Relaxed structures from a DFT study of Ir(CH2CHCH2)(CO)3 adsorbed on Ir(111) precovered with 3.1 CH2CHCH2 per nm²

They can include metastable forms and reference structures, such as a clean host or a free molecule. Learned potentials proposed many of the starting structures, and made any amorphous part.

A slab (C15H25Ir150), relaxed in rev-vdW-DF2 with the first 100 atoms held:
190
Lattice="13.643 0 0 -6.8215 11.8152 0 0 0 30" pbc="T T F"
Ir 1.364 0.788 6
Ir 4.093 0.788 6
Ir 6.821 0.788 6
Ir 9.55 0.788 6
Ir 12.279 0.788 6
Ir 0 3.151 6
Ir 2.729 3.151 6
Ir 5.457 3.151 6
Ir 8.186 3.151 6
Ir 10.914 3.151 6
Ir -1.364 5.514 6
Ir 1.364 5.514 6
Ir 4.093 5.514 6
Ir 6.822 5.514 6
Ir 9.55 5.514 6
Ir -2.729 7.877 6
Ir 0 7.877 6
Ir 2.729 7.877 6
Ir 5.457 7.877 6
Ir 8.186 7.877 6
Ir -4.093 10.24 6
Ir -1.364 10.24 6
Ir 1.364 10.24 6
Ir 4.093 10.24 6
Ir 6.822 10.24 6
Ir 0 0 8.228
Ir 2.729 0 8.228
Ir 5.457 0 8.228
Ir 8.186 0 8.228
Ir 10.914 0 8.228
Ir -1.364 2.363 8.228
Ir 1.364 2.363 8.228
Ir 4.093 2.363 8.228
Ir 6.822 2.363 8.228
Ir 9.55 2.363 8.228
Ir -2.729 4.726 8.228
Ir 0 4.726 8.228
Ir 2.729 4.726 8.228
Ir 5.457 4.726 8.228
Ir 8.186 4.726 8.228
Ir -4.093 7.089 8.228
Ir -1.364 7.089 8.228
Ir 1.364 7.089 8.228
Ir 4.093 7.089 8.228
Ir 6.821 7.089 8.228
Ir -5.457 9.452 8.228
Ir -2.729 9.452 8.228
Ir 0 9.452 8.228
Ir 2.729 9.452 8.228
Ir 5.457 9.452 8.228
Ir 0 1.575 10.456
Ir 2.729 1.575 10.456
Ir 5.457 1.575 10.456
Ir 8.186 1.575 10.456
Ir 10.914 1.575 10.456
Ir -1.364 3.938 10.456
Ir 1.364 3.938 10.456
Ir 4.093 3.938 10.456
Ir 6.822 3.938 10.456
Ir 9.55 3.938 10.456
Ir -2.729 6.301 10.456
Ir 0 6.301 10.456
Ir 2.729 6.301 10.456
Ir 5.457 6.301 10.456
Ir 8.186 6.301 10.456
Ir -4.093 8.665 10.456
Ir -1.364 8.665 10.456
Ir 1.364 8.665 10.456
Ir 4.093 8.665 10.456
Ir 6.821 8.665 10.456
Ir -5.457 11.027 10.456
Ir -2.729 11.027 10.456
Ir 0 11.027 10.456
Ir 2.729 11.027 10.456
Ir 5.457 11.027 10.456
Ir 1.364 0.788 12.684
Ir 4.093 0.788 12.684
Ir 6.821 0.788 12.684
Ir 9.55 0.788 12.684
Ir 12.279 0.788 12.684
Ir 0 3.151 12.684
Ir 2.729 3.151 12.684
Ir 5.457 3.151 12.684
Ir 8.186 3.151 12.684
Ir 10.914 3.151 12.684
Ir -1.364 5.514 12.684
Ir 1.364 5.514 12.684
Ir 4.093 5.514 12.684
Ir 6.822 5.514 12.684
Ir 9.55 5.514 12.684
Ir -2.729 7.877 12.684
Ir 0 7.877 12.684
Ir 2.729 7.877 12.684
Ir 5.457 7.877 12.684
Ir 8.186 7.877 12.684
Ir -4.093 10.24 12.684
Ir -1.364 10.24 12.684
Ir 1.364 10.24 12.684
Ir 4.093 10.24 12.684
Ir 6.822 10.24 12.684
Ir 5.46 0.009 14.92
Ir 10.909 0.007 14.901
Ir 1.36 2.371 14.904
Ir 4.107 2.352 14.921
Ir 6.81 2.361 14.898
Ir 9.553 2.372 14.92
Ir 12.264 2.356 14.896
Ir 0.003 4.733 14.921
Ir 2.715 4.719 14.897
Ir 5.452 4.733 14.903
Ir 8.202 4.718 14.923
Ir 10.905 4.726 14.898
Ir -4.098 7.109 14.917
Ir -1.349 7.08 14.919
Ir 1.353 7.087 14.898
Ir 4.096 7.096 14.921
Ir 6.809 7.085 14.895
Ir -2.743 9.442 14.896
Ir 2.745 9.443 14.919
Ir -5.451 9.453 14.923
Ir -0.002 9.46 14.901
Ir 5.443 9.452 14.898
Ir -6.817 11.813 14.905
Ir -4.101 11.812 14.897
Ir 1.351 11.81 14.896
Ir 8.175 1.583 17.038
Ir -1.374 3.945 17.039
Ir 2.721 6.306 17.04
Ir 6.811 8.672 17.038
Ir -2.732 11.025 17.038
Ir 0 1.572 17.06
Ir 2.707 1.585 17.058
Ir 4.089 3.948 17.058
Ir 6.799 3.956 17.058
Ir -2.738 6.311 17.054
Ir 8.172 6.307 17.055
Ir -1.363 8.673 17.054
Ir 1.346 8.684 17.056
Ir 2.725 11.04 17.056
Ir 5.447 11.051 17.058
Ir 10.895 1.553 17.18
Ir 1.346 3.914 17.179
Ir 5.437 6.283 17.184
Ir -5.481 11.044 17.179
Ir -0.009 11.012 17.18
Ir 5.436 1.591 17.3
Ir 9.537 3.962 17.293
Ir -0.012 6.324 17.295
Ir -4.103 8.656 17.3
Ir 4.08 8.69 17.292
C 6.358 1.005 19.301
C 10.688 1.902 19.273
C 10.482 3.36 19.29
C 1.148 4.267 19.272
C 0.932 5.724 19.29
C 5.24 6.651 19.275
C 5.015 8.108 19.29
C -4.136 9.753 19.299
C -5.246 10.723 19.273
C -0.177 11.374 19.273
C 5.065 1.591 19.429
C 9.228 4.028 19.427
C -0.326 6.383 19.429
C -4.277 8.34 19.43
C 3.751 8.756 19.425
H 7.22 1.656 19.497
H -2.258 3.961 19.461
H 1.83 6.332 19.463
H 5.905 8.727 19.464
H -3.138 10.169 19.491
H 4.222 0.945 19.697
H 9.832 1.331 19.66
H 8.355 3.446 19.736
H 0.301 3.688 19.665
H -1.194 5.792 19.738
H 4.395 6.071 19.672
H 8.387 7.936 19.707
H 2.885 8.162 19.729
H 7.459 10.331 19.689
H -0.986 10.758 19.689
H 0.785 11.118 19.739
H -4.991 11.686 19.737
H 11.624 1.591 19.755
H 4.987 2.613 19.808
H 2.089 3.965 19.752
H 9.225 5.059 19.791
H 6.181 6.354 19.759
H -0.336 7.414 19.792
H -3.428 7.764 19.811
H 3.732 9.789 19.784

A slab (C15H25Ir150), relaxed in rev-vdW-DF2 with the first 100 atoms held:
190
Lattice="13.643 0 0 -6.8215 11.8152 0 0 0 30" pbc="T T F"
Ir 1.364 0.788 6
Ir 4.093 0.788 6
Ir 6.821 0.788 6
Ir 9.55 0.788 6
Ir 12.279 0.788 6
Ir 0 3.151 6
Ir 2.729 3.151 6
Ir 5.457 3.151 6
Ir 8.186 3.151 6
Ir 10.914 3.151 6
Ir -1.364 5.514 6
Ir 1.364 5.514 6
Ir 4.093 5.514 6
Ir 6.822 5.514 6
Ir 9.55 5.514 6
Ir -2.729 7.877 6
Ir 0 7.877 6
Ir 2.729 7.877 6
Ir 5.457 7.877 6
Ir 8.186 7.877 6
Ir -4.093 10.24 6
Ir -1.364 10.24 6
Ir 1.364 10.24 6
Ir 4.093 10.24 6
Ir 6.822 10.24 6
Ir 0 0 8.228
Ir 2.729 0 8.228
Ir 5.457 0 8.228
Ir 8.186 0 8.228
Ir 10.914 0 8.228
Ir -1.364 2.363 8.228
Ir 1.364 2.363 8.228
Ir 4.093 2.363 8.228
Ir 6.822 2.363 8.228
Ir 9.55 2.363 8.228
Ir -2.729 4.726 8.228
Ir 0 4.726 8.228
Ir 2.729 4.726 8.228
Ir 5.457 4.726 8.228
Ir 8.186 4.726 8.228
Ir -4.093 7.089 8.228
Ir -1.364 7.089 8.228
Ir 1.364 7.089 8.228
Ir 4.093 7.089 8.228
Ir 6.821 7.089 8.228
Ir -5.457 9.452 8.228
Ir -2.729 9.452 8.228
Ir 0 9.452 8.228
Ir 2.729 9.452 8.228
Ir 5.457 9.452 8.228
Ir 0 1.575 10.456
Ir 2.729 1.575 10.456
Ir 5.457 1.575 10.456
Ir 8.186 1.575 10.456
Ir 10.914 1.575 10.456
Ir -1.364 3.938 10.456
Ir 1.364 3.938 10.456
Ir 4.093 3.938 10.456
Ir 6.822 3.938 10.456
Ir 9.55 3.938 10.456
Ir -2.729 6.301 10.456
Ir 0 6.301 10.456
Ir 2.729 6.301 10.456
Ir 5.457 6.301 10.456
Ir 8.186 6.301 10.456
Ir -4.093 8.665 10.456
Ir -1.364 8.665 10.456
Ir 1.364 8.665 10.456
Ir 4.093 8.665 10.456
Ir 6.821 8.665 10.456
Ir -5.457 11.027 10.456
Ir -2.729 11.027 10.456
Ir 0 11.027 10.456
Ir 2.729 11.027 10.456
Ir 5.457 11.027 10.456
Ir 1.364 0.788 12.684
Ir 4.093 0.788 12.684
Ir 6.821 0.788 12.684
Ir 9.55 0.788 12.684
Ir 12.279 0.788 12.684
Ir 0 3.151 12.684
Ir 2.729 3.151 12.684
Ir 5.457 3.151 12.684
Ir 8.186 3.151 12.684
Ir 10.914 3.151 12.684
Ir -1.364 5.514 12.684
Ir 1.364 5.514 12.684
Ir 4.093 5.514 12.684
Ir 6.822 5.514 12.684
Ir 9.55 5.514 12.684
Ir -2.729 7.877 12.684
Ir 0 7.877 12.684
Ir 2.729 7.877 12.684
Ir 5.457 7.877 12.684
Ir 8.186 7.877 12.684
Ir -4.093 10.24 12.684
Ir -1.364 10.24 12.684
Ir 1.364 10.24 12.684
Ir 4.093 10.24 12.684
Ir 6.822 10.24 12.684
Ir 10.915 0.021 14.919
Ir 1.364 2.369 14.902
Ir 4.098 2.36 14.905
Ir 6.811 2.357 14.897
Ir 9.558 2.363 14.922
Ir 12.269 2.352 14.897
Ir 0.003 4.733 14.922
Ir 2.719 4.721 14.896
Ir 5.454 4.746 14.918
Ir 8.188 4.719 14.903
Ir 10.906 4.718 14.896
Ir -4.092 7.096 14.905
Ir -1.349 7.077 14.92
Ir 1.35 7.085 14.898
Ir 4.1 7.088 14.92
Ir 6.81 7.076 14.897
Ir -2.737 9.447 14.896
Ir 2.733 9.448 14.905
Ir 5.451 9.445 14.896
Ir -5.453 9.457 14.921
Ir -0.004 9.471 14.918
Ir -6.808 11.801 14.918
Ir -4.108 11.81 14.897
Ir -1.357 11.814 14.92
Ir 1.353 11.805 14.898
Ir 8.185 1.569 17.039
Ir -1.364 3.93 17.04
Ir 2.721 6.306 17.038
Ir 6.822 8.654 17.038
Ir -2.736 11.03 17.037
Ir 0.009 1.577 17.055
Ir 2.721 1.59 17.058
Ir 4.089 3.924 17.058
Ir 6.823 3.936 17.057
Ir -2.747 6.305 17.058
Ir 8.195 6.287 17.058
Ir -1.372 8.663 17.056
Ir 1.366 8.669 17.056
Ir 2.731 11.009 17.058
Ir 5.45 11.019 17.054
Ir 5.437 1.585 17.175
Ir 1.36 3.917 17.183
Ir 9.523 3.941 17.181
Ir -4.097 8.641 17.181
Ir 4.076 8.67 17.18
Ir 10.923 1.557 17.293
Ir -0.014 6.309 17.296
Ir 5.453 6.281 17.298
Ir -5.47 11.034 17.298
Ir -0.006 11.012 17.303
C 6.774 0.298 19.3
C 5.662 1.267 19.271
C 10.89 2.678 19.289
C 9.734 3.591 19.274
C 1.196 4.286 19.274
C 0.91 5.733 19.299
C 5.424 7.37 19.299
C 4.316 8.345 19.273
C -4.257 9.009 19.273
C -4.547 10.456 19.299
C 10.831 1.26 19.428
C 5.274 5.958 19.428
C -0.384 6.317 19.426
C -0.185 10.7 19.433
C -5.843 11.035 19.427
H 7.767 0.721 19.493
H -1.775 3.149 19.458
H 1.769 6.389 19.492
H 6.423 7.781 19.493
H -3.691 11.115 19.494
H 9.888 0.801 19.739
H 4.723 0.875 19.685
H 5.92 2.23 19.734
H 8.812 3.141 19.666
H 0.386 3.671 19.693
H 2.157 4.027 19.74
H 4.292 5.558 19.698
H -1.226 5.672 19.697
H 3.378 7.954 19.691
H 8.579 8.392 19.691
H -3.296 8.754 19.739
H 4.576 9.305 19.74
H -1.165 10.296 19.707
H 6.962 10.384 19.698
H 0.898 0.242 19.806
H 11.72 0.736 19.79
H 9.937 4.557 19.756
H 6.119 5.375 19.804
H -0.462 7.339 19.804
H 0.663 10.125 19.814

A slab (C15H25Ir150), relaxed in rev-vdW-DF2 with the first 100 atoms held:
190
Lattice="13.643 0 0 -6.8215 11.8152 0 0 0 30" pbc="T T F"
Ir 1.364 0.788 6
Ir 4.093 0.788 6
Ir 6.821 0.788 6
Ir 9.55 0.788 6
Ir 12.279 0.788 6
Ir 0 3.151 6
Ir 2.729 3.151 6
Ir 5.457 3.151 6
Ir 8.186 3.151 6
Ir 10.914 3.151 6
Ir -1.364 5.514 6
Ir 1.364 5.514 6
Ir 4.093 5.514 6
Ir 6.822 5.514 6
Ir 9.55 5.514 6
Ir -2.729 7.877 6
Ir 0 7.877 6
Ir 2.729 7.877 6
Ir 5.457 7.877 6
Ir 8.186 7.877 6
Ir -4.093 10.24 6
Ir -1.364 10.24 6
Ir 1.364 10.24 6
Ir 4.093 10.24 6
Ir 6.822 10.24 6
Ir 0 0 8.228
Ir 2.729 0 8.228
Ir 5.457 0 8.228
Ir 8.186 0 8.228
Ir 10.914 0 8.228
Ir -1.364 2.363 8.228
Ir 1.364 2.363 8.228
Ir 4.093 2.363 8.228
Ir 6.822 2.363 8.228
Ir 9.55 2.363 8.228
Ir -2.729 4.726 8.228
Ir 0 4.726 8.228
Ir 2.729 4.726 8.228
Ir 5.457 4.726 8.228
Ir 8.186 4.726 8.228
Ir -4.093 7.089 8.228
Ir -1.364 7.089 8.228
Ir 1.364 7.089 8.228
Ir 4.093 7.089 8.228
Ir 6.821 7.089 8.228
Ir -5.457 9.452 8.228
Ir -2.729 9.452 8.228
Ir 0 9.452 8.228
Ir 2.729 9.452 8.228
Ir 5.457 9.452 8.228
Ir 0 1.575 10.456
Ir 2.729 1.575 10.456
Ir 5.457 1.575 10.456
Ir 8.186 1.575 10.456
Ir 10.914 1.575 10.456
Ir -1.364 3.938 10.456
Ir 1.364 3.938 10.456
Ir 4.093 3.938 10.456
Ir 6.822 3.938 10.456
Ir 9.55 3.938 10.456
Ir -2.729 6.301 10.456
Ir 0 6.301 10.456
Ir 2.729 6.301 10.456
Ir 5.457 6.301 10.456
Ir 8.186 6.301 10.456
Ir -4.093 8.665 10.456
Ir -1.364 8.665 10.456
Ir 1.364 8.665 10.456
Ir 4.093 8.665 10.456
Ir 6.821 8.665 10.456
Ir -5.457 11.027 10.456
Ir -2.729 11.027 10.456
Ir 0 11.027 10.456
Ir 2.729 11.027 10.456
Ir 5.457 11.027 10.456
Ir 1.364 0.788 12.684
Ir 4.093 0.788 12.684
Ir 6.821 0.788 12.684
Ir 9.55 0.788 12.684
Ir 12.279 0.788 12.684
Ir 0 3.151 12.684
Ir 2.729 3.151 12.684
Ir 5.457 3.151 12.684
Ir 8.186 3.151 12.684
Ir 10.914 3.151 12.684
Ir -1.364 5.514 12.684
Ir 1.364 5.514 12.684
Ir 4.093 5.514 12.684
Ir 6.822 5.514 12.684
Ir 9.55 5.514 12.684
Ir -2.729 7.877 12.684
Ir 0 7.877 12.684
Ir 2.729 7.877 12.684
Ir 5.457 7.877 12.684
Ir 8.186 7.877 12.684
Ir -4.093 10.24 12.684
Ir -1.364 10.24 12.684
Ir 1.364 10.24 12.684
Ir 4.093 10.24 12.684
Ir 6.822 10.24 12.684
Ir 5.452 0.014 14.902
Ir 8.185 0.013 14.899
Ir -1.361 2.373 14.902
Ir 1.363 2.382 14.907
Ir 4.105 2.358 14.912
Ir 6.818 2.35 14.919
Ir 9.545 2.359 14.902
Ir -2.726 4.738 14.916
Ir -0.001 4.72 14.913
Ir 2.711 4.731 14.929
Ir 5.453 4.732 14.895
Ir 8.194 4.736 14.894
Ir -1.376 7.08 14.9
Ir 1.378 7.081 14.896
Ir 4.1 7.09 14.921
Ir 6.82 7.088 14.921
Ir 9.542 7.091 14.922
Ir -2.744 9.44 14.896
Ir 2.744 9.447 14.898
Ir -0.002 9.458 14.893
Ir 5.459 9.45 14.924
Ir 8.178 9.453 14.922
Ir -4.103 11.807 14.9
Ir 4.114 11.8 14.916
Ir 6.817 11.801 14.918
Ir -0.006 1.588 17.04
Ir 2.727 1.558 17.048
Ir 4.103 3.915 17.041
Ir 9.553 3.903 17.05
Ir 10.904 1.574 17.056
Ir 6.821 3.944 17.052
Ir -0.005 6.339 17.056
Ir 6.815 8.622 17.058
Ir -1.347 8.668 17.056
Ir 1.34 8.677 17.052
Ir -2.739 11.027 17.06
Ir -0.007 10.987 17.052
Ir 2.712 11.03 17.056
Ir 8.201 1.579 17.182
Ir -1.375 3.931 17.165
Ir -2.737 6.322 17.196
Ir 2.744 6.326 17.184
Ir 5.463 6.256 17.161
Ir 8.179 6.257 17.154
Ir -4.066 8.687 17.155
Ir 4.051 8.687 17.155
Ir -5.443 11.053 17.171
Ir 5.443 1.563 17.29
Ir 1.377 3.942 17.293
Ir 5.447 11.037 17.279
C 4.865 6.105 19.203
C 8.772 6.068 19.196
C -3.548 6.761 19.179
C 3.52 6.759 19.179
C -3.7 8.246 19.207
C 3.634 8.248 19.202
C 6.417 1.04 19.293
C 7.794 1.565 19.272
C -0.949 3.901 19.259
C 0.434 4.413 19.294
C 6.433 10.568 19.289
C -5.852 11.133 19.261
C 5.245 1.839 19.427
C 1.6 3.604 19.417
C 5.236 11.331 19.412
H 8.831 5.014 19.508
H 4.84 5.057 19.537
H 0.542 5.489 19.493
H 2.713 8.753 19.53
H 6.369 9.486 19.474
H -0.508 11.776 19.469
H 1.008 0.358 19.613
H -1.038 2.872 19.634
H -2.808 8.778 19.565
H 12.143 0.571 19.687
H 8.52 0.893 19.749
H 1.479 2.55 19.684
H 7.877 2.588 19.666
H 5.369 2.888 19.715
H 4.33 1.369 19.796
H 2.52 4.059 19.794
H -1.669 4.561 19.76
H -2.763 6.342 19.834
H 2.752 6.325 19.845
H 7.996 6.591 19.782
H 5.622 6.658 19.785
H -4.595 8.574 19.763
H 4.492 8.607 19.796
H -5.104 10.52 19.777
H 4.331 10.843 19.781

A slab (C15H25Ir150), relaxed in rev-vdW-DF2 with the first 100 atoms held:
190
Lattice="13.643 0 0 -6.8215 11.8152 0 0 0 30" pbc="T T F"
Ir 1.364 0.788 6
Ir 4.093 0.788 6
Ir 6.821 0.788 6
Ir 9.55 0.788 6
Ir 12.279 0.788 6
Ir 0 3.151 6
Ir 2.729 3.151 6
Ir 5.457 3.151 6
Ir 8.186 3.151 6
Ir 10.914 3.151 6
Ir -1.364 5.514 6
Ir 1.364 5.514 6
Ir 4.093 5.514 6
Ir 6.822 5.514 6
Ir 9.55 5.514 6
Ir -2.729 7.877 6
Ir 0 7.877 6
Ir 2.729 7.877 6
Ir 5.457 7.877 6
Ir 8.186 7.877 6
Ir -4.093 10.24 6
Ir -1.364 10.24 6
Ir 1.364 10.24 6
Ir 4.093 10.24 6
Ir 6.822 10.24 6
Ir 0 0 8.228
Ir 2.729 0 8.228
Ir 5.457 0 8.228
Ir 8.186 0 8.228
Ir 10.914 0 8.228
Ir -1.364 2.363 8.228
Ir 1.364 2.363 8.228
Ir 4.093 2.363 8.228
Ir 6.822 2.363 8.228
Ir 9.55 2.363 8.228
Ir -2.729 4.726 8.228
Ir 0 4.726 8.228
Ir 2.729 4.726 8.228
Ir 5.457 4.726 8.228
Ir 8.186 4.726 8.228
Ir -4.093 7.089 8.228
Ir -1.364 7.089 8.228
Ir 1.364 7.089 8.228
Ir 4.093 7.089 8.228
Ir 6.821 7.089 8.228
Ir -5.457 9.452 8.228
Ir -2.729 9.452 8.228
Ir 0 9.452 8.228
Ir 2.729 9.452 8.228
Ir 5.457 9.452 8.228
Ir 0 1.575 10.456
Ir 2.729 1.575 10.456
Ir 5.457 1.575 10.456
Ir 8.186 1.575 10.456
Ir 10.914 1.575 10.456
Ir -1.364 3.938 10.456
Ir 1.364 3.938 10.456
Ir 4.093 3.938 10.456
Ir 6.822 3.938 10.456
Ir 9.55 3.938 10.456
Ir -2.729 6.301 10.456
Ir 0 6.301 10.456
Ir 2.729 6.301 10.456
Ir 5.457 6.301 10.456
Ir 8.186 6.301 10.456
Ir -4.093 8.665 10.456
Ir -1.364 8.665 10.456
Ir 1.364 8.665 10.456
Ir 4.093 8.665 10.456
Ir 6.821 8.665 10.456
Ir -5.457 11.027 10.456
Ir -2.729 11.027 10.456
Ir 0 11.027 10.456
Ir 2.729 11.027 10.456
Ir 5.457 11.027 10.456
Ir 1.364 0.788 12.684
Ir 4.093 0.788 12.684
Ir 6.821 0.788 12.684
Ir 9.55 0.788 12.684
Ir 12.279 0.788 12.684
Ir 0 3.151 12.684
Ir 2.729 3.151 12.684
Ir 5.457 3.151 12.684
Ir 8.186 3.151 12.684
Ir 10.914 3.151 12.684
Ir -1.364 5.514 12.684
Ir 1.364 5.514 12.684
Ir 4.093 5.514 12.684
Ir 6.822 5.514 12.684
Ir 9.55 5.514 12.684
Ir -2.729 7.877 12.684
Ir 0 7.877 12.684
Ir 2.729 7.877 12.684
Ir 5.457 7.877 12.684
Ir 8.186 7.877 12.684
Ir -4.093 10.24 12.684
Ir -1.364 10.24 12.684
Ir 1.364 10.24 12.684
Ir 4.093 10.24 12.684
Ir 6.822 10.24 12.684
Ir 5.461 0.005 14.922
Ir 10.912 0.019 14.92
Ir 4.107 2.349 14.918
Ir 1.365 2.383 14.921
Ir 6.807 2.357 14.896
Ir 9.559 2.36 14.92
Ir 12.27 2.352 14.898
Ir 0.009 4.724 14.921
Ir 2.721 4.716 14.898
Ir 5.457 4.745 14.917
Ir 8.19 4.721 14.903
Ir 10.904 4.718 14.896
Ir -4.093 7.109 14.918
Ir -1.362 7.081 14.902
Ir 1.353 7.08 14.896
Ir 4.1 7.088 14.922
Ir 6.813 7.079 14.898
Ir -2.738 9.439 14.898
Ir 2.732 9.445 14.904
Ir 5.446 9.444 14.897
Ir -5.45 9.451 14.921
Ir 0 9.459 14.904
Ir -4.101 11.807 14.896
Ir 1.356 11.808 14.897
Ir 6.824 11.808 14.904
Ir 8.18 1.575 17.037
Ir -1.363 3.927 17.038
Ir 2.729 6.292 17.04
Ir 6.822 8.658 17.04
Ir -2.728 11.016 17.039
Ir 0.004 1.553 17.058
Ir 2.721 1.564 17.055
Ir 4.095 3.932 17.054
Ir 6.826 3.939 17.054
Ir -2.725 6.294 17.055
Ir 8.192 6.282 17.057
Ir -1.351 8.649 17.058
Ir 1.357 8.669 17.059
Ir 2.727 11.009 17.059
Ir 5.459 11.021 17.057
Ir 9.534 3.942 17.177
Ir -0.027 6.303 17.177
Ir 4.066 8.665 17.178
Ir -5.482 11.025 17.182
Ir -0.002 11 17.181
Ir 5.447 1.577 17.298
Ir 10.912 1.553 17.302
Ir 1.374 3.918 17.295
Ir 5.467 6.284 17.298
Ir -4.082 8.642 17.294
C 6.373 0.998 19.299
C 10.873 2.649 19.3
C 9.762 3.619 19.271
C 1.329 5.051 19.289
C 0.167 5.955 19.272
C 5.424 7.404 19.291
C 4.271 8.32 19.273
C -4.114 9.755 19.29
C -5.264 10.676 19.274
C -0.163 11.366 19.273
C 10.733 1.236 19.431
C 5.079 1.582 19.428
C 1.286 3.632 19.431
C 5.367 5.985 19.433
C -4.182 8.337 19.428
H 7.232 1.653 19.492
H 11.867 3.071 19.493
H 2.3 5.537 19.456
H 6.4 7.879 19.461
H -3.133 10.219 19.461
H 9.754 0.83 19.703
H 4.239 0.935 19.702
H 0.348 3.166 19.745
H 8.824 3.225 19.687
H 10.02 4.581 19.736
H -0.754 5.497 19.659
H 4.422 5.53 19.744
H 3.345 7.877 19.665
H 8.514 7.883 19.736
H 7.454 10.233 19.67
H -0.971 10.75 19.692
H 0.798 11.106 19.737
H 11.581 0.658 19.81
H 5.003 2.604 19.809
H 2.18 3.119 19.794
H 6.256 5.462 19.795
H 0.363 6.923 19.753
H -3.296 7.806 19.786
H 4.48 9.286 19.752
H -5.053 11.64 19.757
